Calculated properties

At the PET-OMat-S (machine-learned potential) level, C2CuFe7 (P4/mmm) (-1.5% biaxial strain in the (001) plane) shows an energy relative to the unstrained cell of 6.394 meV/atom and a mean in-plane stress, positive in tension of -6.721 GPa. At the PBE level, HfNbO8Zr2 (Pmm2) (+0.8% uniaxial strain along [001]) shows an energy relative to the unstrained cell of 0.439 meV/atom and a uniaxial stress, positive in tension of 1.816 GPa. According to PET-OMat-S (machine-learned potential), wolframite-type ScTaO4 (P2/c) (+0.8% biaxial strain in the (100) plane) has an energy relative to the unstrained cell of 1.113 meV/atom and a mean in-plane stress, positive in tension of 1.837 GPa. At the PBE level, smithsonite (ZnCO3) (R-3c) (-3% biaxial strain in the (10-10) plane) shows an energy relative to the unstrained cell of 11.74 meV/atom. At the SevenNet-l3i5 (machine-learned potential) level, Al5CuMoW (P4/mmm) (+3% biaxial strain in the (110) plane) shows an energy relative to the unstrained cell of 21.13 meV/atom and a mean in-plane stress, positive in tension of 7.297 GPa. At the rev-vdW-DF2 level, ordered In0.5Ga0.5ClBr (C2/m) (+1% biaxial strain in the (100) plane) shows an energy relative to the unstrained cell of 0.725 meV/atom and a mean in-plane stress, positive in tension of 0.516 GPa. According to PBE+D3(BJ), GaSeTeTl (P-6m2) (-2.25% uniaxial strain along [1-100]) has an energy relative to the unstrained cell of 1.645 meV/atom and a uniaxial stress, positive in tension of -0.602 GPa. At the rigid-ion Morse (force field) level, Li2CaGeO4 (I-42m) (-1.5% biaxial strain in the (001) plane, other dimensions held) shows an energy relative to the unstrained cell of 5.361 meV/atom and a mean in-plane stress, positive in tension of -5.446 GPa.